Computed values

When ZrTiCr2Ge2 (space group P21/m) (double counting: fixed, bands: pbesol, kelvin: 300) is calculated with PBEsol+DMFT at 300 K with a fixed double counting, the minimum of the magnetic-ion character at the VBM and at the CBM (DMFT, 0 if gapless or if the gap is set by a wide band) is 0.00 %.
When Cu4Mn3FeIn8O20 (space group Pmm2) (element: Mn) is calculated with PBEsol+U+V (U and V by linear response), the largest atomic magnetic moment from PBEsol+U+V is 3.74 Bohr magnetons.